Compound; Space group; System; Method; Remark; Result
triclinic Cu2Mg(PO4)2; P1, #1; -; r2SCAN and HSE06; signs depend on the cell's orientation; "piezoelectric charge coefficient d21 -0.9 pC/N; piezoelectric charge coefficient d22 3.5 pC/N; piezoelectric charge coefficient d23 1.8 pC/N; piezoelectric charge coefficient d24 -5.3 pC/N; piezoelectric charge coefficient d25 1.2 pC/N; piezoelectric charge coefficient d26 0.9 pC/N"
orthorhombic CaInBr3; Cmcm, #63; conduction electrons; HSE06 + SOC; -; largest ratio of power factor to scattering time at 300 K with a thermopower of at least 100 μV/K in magnitude 3.8 ×10¹⁰ W/(m K² s)
monoclinic Ga2Te2Se; Cc, #9; at 300 K; r2SCAN+rVV10; -; "lattice thermal conductivity along the a axis 2.0 W/(m·K); lattice contribution to the b-axis thermal conductivity 1.7 W/(m·K); lattice thermal conductivity along [001] 2.9 W/(m·K)"
trigonal Ni2PdF6; P-31m, #162; -; r2SCAN+U; -; "shortest Ni–F distance 2.00 Å; shortest Pd–F distance 2.19 Å"